r²SCAN + SOC run on monoclinic K2ZrTe3 in #14 finished: SOC-induced valence-band spin splitting = 0.00 meV, coefficient α of the SOC-induced valence-band spin splitting = 0.00 eV Å, CB spin splitting = 0.00 meV, spin-splitting coefficient α for conduction electrons = 0.00 eV Å
r²SCAN+rVV10 run on monoclinic CH4LiO3P in #14 finished: rigidity modulus = 8.7 GPa, Young's modulus = 22.8 GPa, Poisson's ratio (μ) = 0.31, D_calc = 1.75 g cm⁻³, bulk modulus of elasticity = 19.4 GPa, elastic anisotropy index Aᵁ = 0.85
DFT-r2SCAN run on orthorhombic V6MoRu5 in #65 finished: electronic density of states at the Fermi level N(EF) = 0.91 per eV per atom
r²SCAN+rVV10 run on rhombohedral RbAuBr2 in #166 finished: calculated minimum direct band gap = 3.96 eV, calculated band gap including spin-orbit coupling = 3.24 eV
r²SCAN+U run on trigonal GdFeTeO6 in #163 finished: electron effective mass mn* (density of states) = 13 m_0, conduction-band effective DOS at 300 K = 1.2e+21 cm^-3, ΔE to next CB (same spin) = 0.00 eV, hole mass = 8.9 m_0, mh* (DOS) = 13 m_0, effective DOS Nv (T = 300 K) = 1.2e+21 cm^-3
DFT-r2SCAN run on orthorhombic Ag3S2 in #43 finished: electronic density of states at the Fermi level N(EF) = 0.47 per eV per atom
DFT-r2SCAN run on monoclinic BaBi2Ga2O7 in #5 finished: rigidity modulus = 22.3 GPa, Young's modulus = 56.3 GPa, Poisson's ratio (μ) = 0.26, D_calc = 6.25 g cm⁻³, bulk modulus of elasticity = 34.4 GPa, elastic anisotropy index Aᵁ = 0.76
DFT-r2SCAN run on tetragonal Mn3Pd5 in #123 finished: ħω_p = 3.92 eV, root mean square (RMS) electron velocity on the Fermi surface = 5.83 ×10⁵ m/s, product of resistivity and mean free path = 20.5 ×10⁻¹⁶ Ω m², smallest intraband plasma frequency = 3.25 eV, ωp,max = 4.22 eV, figure of merit ρλ along the optimal transport axis = 17.5 ×10⁻¹⁶ Ω m²
DFT-r2SCAN run on Ni2Ge in Pnma finished: volume per atom = 11.6 Å^3/atom
r²SCAN shifted to the HSE06 gap run on orthorhombic BaSrSn in #62 finished: real part of the refractive index for E ∥ a at 589 nm = 3.38, b-axis refractive index at 589 nm = 3.15, index of refraction along c at a wavelength of 589 nm = 4.18
DFT-r2SCAN run on rhombohedral LiGaGeO4 in #148 finished: dNN(Ge–O) = 1.73 Å, dNN(Ga–O) = 1.80 Å, dNN(Li–O) = 1.87 Å
DFT-r2SCAN run on Sr(PF6)Cl in R3m finished: electron effective mass mn* (density of states) = 0.55 m_0, conduction-band effective DOS at 300 K = 1e+19 cm^-3, spacing of the two lowest CBs = 1.37 eV, hole mass = 34 m_0, mh* (DOS) = 27 m_0, effective DOS Nv (T = 300 K) = 3.6e+21 cm^-3
r²SCAN+U run on orthorhombic CoMnCrO4 in #74 finished: energy above the hull (EAH) = 75 meV per atom, D_calc = 5.29 g cm⁻³
DFT-r2SCAN run on monoclinic SrPt2AlSn in #11 finished: unscreened plasma energy of the conduction electrons = 4.66 eV, smallest principal Drude plasma energy ħω_p = 3.90 eV, lowest plasmon energy ħω_pl = 12.72 eV, Q_LSP (−ε′/ε″) at 633 nm = 0.60, percentage of solar radiation absorbed by an opaque slab = 34 %, visible light transmittance of a 10 nm film = 38 %
r²SCAN+U run on monoclinic Sr2CoF6 in #14 finished: K/μ = 1.97, longitudinal speed of sound = 4.10 km s⁻¹, transverse speed of sound = 2.26 km s⁻¹, average acoustic velocity = 2.52 km s⁻¹, Debye temperature = 306 K, minimum lattice thermal conductivity = 0.80 W m⁻¹ K⁻¹
DFT-r2SCAN run on hexagonal MgIrZn4 in #191 finished: mean Mg Bader volume = 5.6 Å^3, mean Ir Bader volume = 22.3 Å^3, mean Zn Bader volume = 14.7 Å^3
DFT-r2SCAN run on orthorhombic SrAg2GaGe in #44 finished: electric field gradient Vzz at Sr = 2.40 ×10²¹ V/m², electric field gradient asymmetry η at the strontium nucleus = 0.86, magnitude of the Sr quadrupole coupling constant = 17.7 MHz, max. NQR freq. (Sr) = 2.77 MHz, electric field gradient Vzz at Ga = -3.16 ×10²¹ V/m², electric field gradient asymmetry η at the gallium nucleus = 0.79
DFT-r2SCAN run on CaIrInGa in C2/m finished: mean atoms-in-molecules (AIM) charge on Ca = 1.39 e, mean atoms-in-molecules (AIM) charge on Ir = -1.63 e, mean atoms-in-molecules (AIM) charge on In = 0.11 e, mean atoms-in-molecules (AIM) charge on Ga = 0.12 e
DFT-r2SCAN run on cubic Pm(BH4)3 in #226 finished: dNN(B–H) = 1.22 Å, dNN(Pm–H) = 2.38 Å
DFT-r2SCAN run on hexagonal V4SnC2P in #187 finished: volume per atom = 12.2 Å^3/atom
DFT-r2SCAN run on La3MgIr2 in Ibam finished: absorption cross section per unit volume of a small sphere in water from 400 to 700 nm = 19 μm²/μm³, absorption cross section per unit volume of a small sphere in water from 700 to 1350 nm = 5.7 μm²/μm³
r²SCAN + SOC run on monoclinic C10H11ClO4S in #4 finished: SOC-induced valence-band spin splitting = 1 meV, CB spin splitting = 0.00 meV
DFT-r2SCAN run on tetragonal CoAuAl2 in #123 finished: electric field gradient Vzz at Co = 1.29 ×10²¹ V/m², electric field gradient asymmetry η at the cobalt nucleus = 0.00, magnitude of the Co quadrupole coupling constant = 13.1 MHz, max. NQR freq. (Co) = 2.81 MHz, electric field gradient Vzz at Al = 0.19 ×10²¹ V/m², electric field gradient asymmetry η at the aluminum nucleus = 0.00
DFT-r2SCAN run on monoclinic Y3Pt4Al2 in #12 finished: calculated bandgap = 0.00 eV